DFT results

Q: What does r2SCAN+rVV10 give for C8H8N2O2S4Zn (P-1, #2)?
A: The avg. Bader charge (N) is -0.71 e, the avg. Bader charge (H) is 0.08 e, the avg. Bader charge (Zn) is 1.11 e, the avg. Bader charge (C) is 0.06 e, the avg. Bader charge (O) is -0.69 e and the avg. Bader charge (S) is 0.14 e.